We ran DFT (r2SCAN) on the ordered In0.5Ga0.5N(100) surface (#26) (GaN termination above InN, from the bulk band edges) and found that its VBM depth below vacuum is 6.1 eV.
When the Be1 Ge1 N2(010) surface (#33) (Be1 Ge1 N2 termination above Be1 Ge1 N2, from the bulk band edges) is calculated with hybrid DFT (HSE06), the VBM depth below vacuum is 6.9 eV.